| compound | space group | case | theory | remark | result |
|---|---|---|---|---|---|
| fcc Cu(111) / ~10 Å melt-quenched W2B / fcc Cu(111) junction | - | lowest in energy of 3 small cells sampled, bottom-to-top listing, close-packed rows in parallel, both electrodes aligned | LAK + Landauer transport | the same calculation in r2SCAN missed its lab check on sharp joins of pure metals; a learned potential made the glass; the film has reacted with the leads | area-normalized resistance 2.39 fΩ m²; electron reflection coefficient R (mean) 72.7 %; Landauer conductance per unit area 0.3040 ×10¹⁵ S/m² |
| gaseous PH2(NEt2) | - | name: (diethylamino)phosphine | ωB97M-V without VV10//ωB97X-D3(BJ) | not checked against measurements | orientationally averaged static electronic polarizability 12.9 Å³ |
| hydroxylated α-Al2O3 (0001) facet with bridge-bonded OH at a surface concentration of 15.3/nm² | - | C atom (in C2H6Al; bonded to 3 H and Al; one of 2 alike) of the adsorbed product of the step O-SiMe3* + AlMe3 → O-AlMe2* + SiMe4 (earlier: SiMe3(NMe2) binds at O-H and loses NMe2 as HNMe2), surface coverage 0.73 nm⁻² | HSE06 ΔSCF on r2SCAN+rVV10 geometries | its lab check passed, but had no case like this; the product may have lower forms | C 1s core-electron binding energy (CEBE) from the adsorbate-free substrate's vacuum level on a scale anchored to one measured line 287.63 eV |
| PtAl2 | Fm-3m | interstitial Cl, another low site, Cl next to 2 Al and 2 Pt, host Al displaced off the lattice sites, 1.57 Å from the nearest ideal Al site | RPBE on rescaled r2SCAN geometries | not checked against measurements; a lower, broken-up form of the interstitial isn't counted | E − E_ref (no ZPE, ref. = most stable site in r2SCAN, with Cl adjacent to 3 Pt + 4 Al and host Al moved off-lattice) 0.10 eV |
| amorphous InGaZnO_x (In/Ga/Zn molar ratio 2/1/1) | - | Zn atom (bonded to 4 O at 1.94 to 2.17 Å), pristine structure from quench run 1 | LAK on r2SCAN geometries | such values missed their lab check; a learned potential made the glass | ⁶⁷Zn quadrupolar coupling constant C_Q 23.7 MHz |
| a free-standing (110) film of 4 cation layers cut from rutile (P42/mnm) TiO2 | - | bare | r2SCAN on r2SCAN+rVV10 geometries | not checked against measurements | specific surface energy (mean of both faces) 0.6 J/m2; absolute vacuum-level difference between the two surfaces 0.00 eV |
| CoH(PF3)4* + H* → Co(PF3)4* + H2* step on the (100) surface of CoSi with mixed Co/Si termination | - | - | r2SCAN+rVV10//rev-vdW-DF2 | the same calculation in rev-vdW-DF2 missed its lab check; the slab's lower magnetic state isn't used | reaction barrier referenced to the separately adsorbed reactants 0.44 eV |
| gas-phase reaction SnCl3(NiPr2) → SnCl3 + NiPr2 | - | - | ωB97M-V//PBE0-D3(BJ) | not checked against measurements | DH_298 (bond dissociation enthalpy) 247.1 kJ/mol; reaction free energy at 298 K and 1 bar 189 kJ/mol; reaction free energy at 500 K and 1 bar 147 kJ/mol; reaction free energy at 700 K and 1 bar 107 kJ/mol |
| beta-Si3N4 | P63/m | O on N's site, on the N site with 3 Si neighbours at a mean 1.74 Å, net spin 1 μB at charge -2 and 0 μB at charge -3, in a metastable form at charge -3 | DD-r2SCAN + one-dimensional multiphonon theory with HSE06 coupling | it has rearranged away from the named sites; one charge is never the lowest (negative U); the repulsion is overstated; such values missed their lab check badly, and real capture can be far faster | direct multiphonon electron capture cross-section at 300 K, charge state -2 3.8e-20 cm² |
| HfZrO4 | Pc | Al on Hf's site next to C on O's site, an ordered alloy, in its lowest form at each charge | DD-r2SCAN | not checked against measurements | Ω_rel at q = 0 4.5 Å³ |
| polar orthorhombic (Pca21) ZrO2 with Gd on 6.25% of the cation sites, Ga on 6.25% of the cation sites and compensating vacancies on 3.12% of the O sites | - | stress-free, one quasi-random Zr28Gd2Ga2O62 cell, single domain, axis 1 the long one and 3 along the polarization as counted from fluorite | PBEsol | not checked against measurements | piezoelectric modulus e31 -0.11 C m⁻²; piezoelectric modulus e32 -2.08 C m⁻²; piezoelectric modulus e15 0.19 C m⁻²; piezoelectric modulus e24 0.89 C m⁻² |
| isolated system of one neutral rubidium atom and one neutral zirconium atom | - | lowest electronic state found, head-on collision, vs. center-of-mass energy | scalar-relativistic CCSD(T) | not checked against measurements | distance of closest approach at 1 eV 2.417 angstrom; distance of closest approach at 3 eV 2.132 angstrom; distance of closest approach at 10 eV 1.811 angstrom; distance of closest approach at 30 eV 1.510 angstrom; distance of closest approach at 100 eV 1.184 angstrom; distance of closest approach at 300 eV 0.905 angstrom |
| [1-210]-tilt symmetric grain boundary on (20-21) in hcp-Os | - | - | r2SCAN | this method missed its lab check | grain-boundary energy γGB 1.27 J/m2; Vxs/A 0.13 angstrom |
| CH2N* on Si-terminated IrSi(011) (setting with b < a < c) | - | - | rev-vdW-DF2 | this method missed its lab check | E_f [CH4(g)/NH3(g)/H2(g) reference] 1.52 eV |
| B at the Σ11 (332)[1-10] symmetric tilt grain boundary in bcc Mo | - | 1.07 solute atoms per nm² | PBEsol | the same calculation in r2SCAN missed its lab check | min. E_seg, E(most stable segregation site) − E(most stable site in bulk Mo) -2.30 eV |
| LiBi | P4/mmm | - | TASK | not checked against measurements | ρλ along the a axis at constant λ 8.32 ×10⁻¹⁶ Ω m²; resistivity–mean free path product for transport along c, constant-λ approximation 18.0 ×10⁻¹⁶ Ω m²; product of bulk resistivity and electron mean free path, averaged over current directions, with constant mean free path 10.1 ×10⁻¹⁶ Ω m² |
| amorphous SiO2 film surface with an areal OH density of 4.1/nm² | - | MoOCl4 adsorbed on a full inhibitor layer of acetic acid (bound by AcOH + OH* → C2H3O2* + H2O; 3.4 per nm²), less one molecule per cell,, 1.45 nm² periodic slab model | optB88-vdW//r2SCAN+rVV10 | not checked against measurements; one patch of a glass that a learned potential made; the slab has a lower form | adsorption energy for molecular (undissociated) adsorption, negative if favourable -1.01 eV |
| ZnO | - | magnesium substituting for zinc next to a zinc vacancy, charge +1, spin 3/2, about Cs symmetry, nucleus: O with 3 Zn at 2.00 to 2.01 Å, with the most spin, mean of 2 alike | r2SCAN on HSE06 geometries | in a test radical the isotropic part was over 25% off the all-electron value | ¹⁷O isotropic hyperfine coupling constant -23.6 MHz; b(¹⁷O) in A∥ = a + 2b -27.8 MHz |
| gas-phase dissociation WO2(NEtMe)2 → WO(NEtMe)2 + O | - | - | r2SCAN-D4//ωB97X-D3(BJ) | not checked against measurements | 0 K bond dissociation energy 7.45 eV |
| gas-phase dissociative electron attachment e⁻ + ZnEtCl → ZnEt + Cl⁻ | - | - | ωB97M-V//ωB97X-D3(BJ) | not checked against measurements | thermodynamic threshold (T = 0 K) 1.07 eV |
| bare Ru(0001) surface | - | O atom (in C4H10AlO; bonded to C and Al, and to Ru of the surface) of reacted AlMe2(OiPr) (split into C4H10AlO (on Ru) and CH3 (on Ru)), surface coverage 0.99 nm⁻² | r2SCAN ΔSCF on r2SCAN+rVV10 geometries | not checked against measurements; other products may be lower | core-level O 1s binding-energy shift (relative to O bonded to C and Al in gaseous AlMe2(OiPr), after adding the adsorbate-free surface's work function) -0.63 eV; initial-state part of the O 1s shift (relative to O bonded to C and Al in gaseous AlMe2(OiPr), after adding the adsorbate-free surface's work function) 2.11 eV; final-state (screening) part of the O 1s shift (relative to O bonded to C and Al in gaseous AlMe2(OiPr), after adding the adsorbate-free surface's work function) -2.74 eV |
| amorphous InGaZnO_x (In/Ga/Zn molar ratio 4/1/1) | - | O atom (bonded to 4 In at 2.06 to 2.28 Å), pristine structure from quench run 2 | r2SCAN | such values missed their lab check; a learned potential made the glass; the sign means little, as η is near 1 | ¹⁷O NMR quadrupolar coupling parameter C_Q 2.49 MHz; asymmetry parameter η of the electric field gradient tensor 0.90 |
| amorphous InGaZnO_x (In/Ga/Zn molar ratio 1/3/6) | - | Zn atom (bonded to 4 O; 3.44 Å from the defect) at an O vacancy (charge 0; the missing O was bonded to 1 Ga and 3 Zn; nearest metals Ga at 1.6 Å, Zn at 1.6 Å, Zn at 1.9 Å, Zn at 2.5 Å and Zn at 3.3 Å) | LAK on r2SCAN geometries | such values missed their lab check; a learned potential made the glass | ⁶⁷Zn quadrupolar coupling constant C_Q 48.7 MHz |
| amorphous form of InGaZnO4 | - | In atom (neighbours O at 2.03, 2.10, 2.12, 2.17 and 2.24 Å; nearest metal Ga at 2.96 Å; 4.79 Å from the defect) at an O vacancy (charge +1; the missing O was bonded to 1 In, 1 Ga and 2 Zn; nearest metals Ga at 1.8 Å, Zn at 2.1 Å, Zn at 2.1 Å, In at 2.7 Å and In at 3.2 Å) | r2SCAN | not checked against measurements; a learned potential made the glass; this method's Ga and In couplings were 30 to 70% too small in two measured radicals; the isotropic part lacks core polarization; this form is never the stable one in HSE06 | ¹¹⁵In hyperfine tensor average (Axx + Ayy + Azz)/3 57.3 MHz; principal value of A(¹¹⁵In) with the smallest magnitude 55.7 MHz; principal ¹¹⁵In hyperfine coupling constant of intermediate magnitude 55.8 MHz; ¹¹⁵In HFCC (largest-magnitude principal component) 60.3 MHz |